Computed values

## orthorhombic URe2
DFT (r2SCAN) results
sizes of spin moments (with spin-orbit coupling, U): 1.37 μB
net spin moment (with spin-orbit coupling): 1.42 μB per formula unit

## AgCuF3 (space group P21/c)
r²SCAN shifted to the HSE06 gap results
refractive index at 589 nm (along b): 1.76
refractive index at 589 nm (at 30° from a): 1.78
refractive index at 589 nm (at 54° from c): 1.85

## Ba2Te3 (space group P-1, triclinic)
DFT (r2SCAN) results
r2SCAN gap without the coupling: 1.08 eV

## Ba3Pd4Sb4 (space group Pmmm, orthorhombic)
r²SCAN+rVV10 results
states at Fermi level with spin-orbit coupling: 0.30 per eV per atom

## Ti2VPdN (space group P4/mmm, tetragonal)
DFT (r2SCAN) results
bulk modulus: 198 GPa

## C11H9N3O4 (space group P21/m, monoclinic)
r²SCAN+rVV10 results
elastic constant (C11): 62.3 GPa
elastic constant (C12): 11.3 GPa
elastic constant (C13): 36.8 GPa
elastic constant (C22): 24.8 GPa
elastic constant (C23): 4.0 GPa
elastic constant (C33): 86.9 GPa

## Y2Pt3GeSi4 (space group P-4m2, tetragonal)
DFT (r2SCAN) results
volume: 17.4 Å³/atom

## La2MnPd3As4 (space group P-4m2, tetragonal)
DFT (r2SCAN) results
electrons per atom (filled shells, La 5d): 2.1
band centre from the Fermi level (filled shells, La 5d): -2.99 eV
electrons per atom (filled shells, La 4f): 0.2
band centre from the Fermi level (filled shells, La 4f): -1.93 eV
electrons per atom (filled shells, Mn 3d): 5.5
band centre from the Fermi level (filled shells, Mn 3d): -3.25 eV

## Mg5AuZn2 (space group I4/mcm, tetragonal)
DFT (r2SCAN) results
colour CIELAB (L*): 94
colour CIELAB (a*): 0.00
colour CIELAB (b*): 2
colour CIELAB (C*): 2

## VNiRhZn (space group P4mm, tetragonal)
DFT (r2SCAN) results
mean interband ε2 from 800 to 2500 nm: 42

## Co5Pt2 (space group C2/m, monoclinic)
DFT (r2SCAN) results
electrons per atom (filled shells, Co 3d): 7.7
band centre from the Fermi level (filled shells, Co 3d): -2.76 eV
electrons per atom (filled shells, Pt 5d): 9.0
band centre from the Fermi level (filled shells, Pt 5d): -4.09 eV

## SrCa3Sn2 (space group Pmc21, orthorhombic)
DFT (r2SCAN) results
calculated band gap: 0.51 eV

## PbLuCuSe3 (space group Cmcm, orthorhombic)
r²SCAN shifted to the HSE06 gap+SOC results
refractive index at long wavelengths: 3.21
electronic permittivity: 10.3
refractive index at 589 nm: 4.16
birefringence at long wavelengths: 0.179
birefringence at 589 nm: 0.173
onset of direct absorption at 1 per μm: 1.89 eV

## Mg8Ni2Pd (space group C2/m, monoclinic)
DFT (r2SCAN) results
nearest neighbours (Mg–Ni): 2.62 Å
nearest neighbours (Mg–Pd): 2.71 Å

## Zr2Rh4In3 (space group C2/m, monoclinic)
DFT (r2SCAN) results
states at the Fermi level per eV per atom of its element (Zr 4d): 0.36
states at the Fermi level per eV per atom of its element (Rh 4d): 0.28
states at the Fermi level per eV per atom of its element (In 5s): 0.026
states at the Fermi level per eV per atom of its element (In 5p): 0.21

## SrCaZnSi3 (space group Fmmm, orthorhombic)
DFT (r2SCAN) results
mean Bader basin volume (Sr): 19.0 Å³
mean Bader basin volume (Ca): 14.8 Å³
mean Bader basin volume (Zn): 20.6 Å³
mean Bader basin volume (Si): 25.7 Å³

## La8Ir5Ag (space group I-4, tetragonal)
DFT (r2SCAN) results
bulk modulus: 65 GPa

## K2CeGe2O6 (space group C2/m, monoclinic)
r²SCAN+U results
calculated least direct gap: 1.76 eV

## Zr2Zn3In (space group Fmmm, orthorhombic)
DFT (r2SCAN) results
mean interband ε2 from 800 to 2500 nm: 25

## TiTaS3 (space group P21/m, monoclinic)
hybrid DFT (HSE06) results
calculated band gap: 0.00 eV

## NbMo2Se4S2 (space group R3m)
hybrid DFT (HSE06) results
sizes of the largest moments within atomic spheres (Nb): 0.42 μB

## Sc2ZnIn5 (space group Amm2)
DFT (r2SCAN) results
nearest neighbours (In–In): 3.03 Å
nearest neighbours (Sc–In): 3.06 Å
nearest neighbours (Zn–In): 3.10 Å

## CsAlVF6 (space group Imma, orthorhombic)
r²SCAN+U results
energy above hull: 0.0 meV/atom
density: 4.04 g/cm³

## Ba4PdAu2 (space group C2/m, monoclinic)
DFT (r2SCAN) results
bulk modulus: 22 GPa